First-principles data

Crystal  Space group  Method  Result
tetragonal RuCuAl2  P4/mmm  r²SCAN  Im ε_inter at ħω = 0.5 eV 22; Im ε_inter at ħω = 0.75 eV 23; Im ε_inter at ħω = 1 eV 12; Im ε_inter at ħω = 1.25 eV 12; Im ε_inter at ħω = 1.5 eV 14; Im ε_inter at ħω = 2 eV 18
orthorhombic Hf4AgAuN2  Amm2  r²SCAN  Im ε_inter at ħω = 0.5 eV 40; Im ε_inter at ħω = 0.75 eV 34; Im ε_inter at ħω = 1 eV 29; Im ε_inter at ħω = 1.25 eV 26; Im ε_inter at ħω = 1.5 eV 27; Im ε_inter at ħω = 2 eV 22
hexagonal Mg4Pt2InSi  P-6m2  r²SCAN  Im ε_inter at ħω = 0.5 eV 9.9; Im ε_inter at ħω = 0.75 eV 32; Im ε_inter at ħω = 1 eV 17; Im ε_inter at ħω = 1.25 eV 13; Im ε_inter at ħω = 1.5 eV 16; Im ε_inter at ħω = 2 eV 18
tetragonal BaRuIrB2  I-4m2  r²SCAN  Im ε_inter at ħω = 3 eV 9.1; Im ε_inter at ħω = 5 eV 7.6
MgCu2Au8  C2/m  r²SCAN  Im ε_inter at ħω = 3 eV 7.3; Im ε_inter at ħω = 5 eV 4.8
ScMg5Au6  Immm  r²SCAN  Im ε_inter at ħω = 0.5 eV 125; Im ε_inter at ħω = 0.75 eV 78; Im ε_inter at ħω = 1 eV 44; Im ε_inter at ħω = 1.25 eV 31; Im ε_inter at ħω = 1.5 eV 20; Im ε_inter at ħω = 2 eV 13
hexagonal LaCo2Al  P6_3/mmc  r²SCAN  Im ε_inter at ħω = 0.5 eV 30; Im ε_inter at ħω = 0.75 eV 40; Im ε_inter at ħω = 1 eV 37; Im ε_inter at ħω = 1.25 eV 38; Im ε_inter at ħω = 1.5 eV 23; Im ε_inter at ħω = 2 eV 15
rhombohedral Mg3Cu8Ga  R3m  r²SCAN  Im ε_inter at ħω = 0.5 eV 154; Im ε_inter at ħω = 0.75 eV 47; Im ε_inter at ħω = 1 eV 17; Im ε_inter at ħω = 1.25 eV 9.5; Im ε_inter at ħω = 1.5 eV 7.7; Im ε_inter at ħω = 2 eV 15
trigonal Gd3N2S  P-3m1  r²SCAN  Im ε_inter at ħω = 0.5 eV 0.87; Im ε_inter at ħω = 0.75 eV 13; Im ε_inter at ħω = 1 eV 9.1; Im ε_inter at ħω = 1.25 eV 8.4; Im ε_inter at ħω = 1.5 eV 5.0; Im ε_inter at ħω = 2 eV 1.9
rhombohedral Ba2HfTaS6  R-3m  r²SCAN  Im ε_inter at ħω = 0.5 eV 14; Im ε_inter at ħω = 0.75 eV 10; Im ε_inter at ħω = 1 eV 6.4; Im ε_inter at ħω = 1.25 eV 3.0; Im ε_inter at ħω = 1.5 eV 2.5; Im ε_inter at ħω = 2 eV 3.2
tetragonal Mg5Si3  P4/ncc  r²SCAN  Im ε_inter at ħω = 3 eV 27; Im ε_inter at ħω = 5 eV 4.7
monoclinic CsPdSe  C2/m  r²SCAN+rVV10  Im ε_inter at ħω = 3 eV 2.1; Im ε_inter at ħω = 5 eV 5.2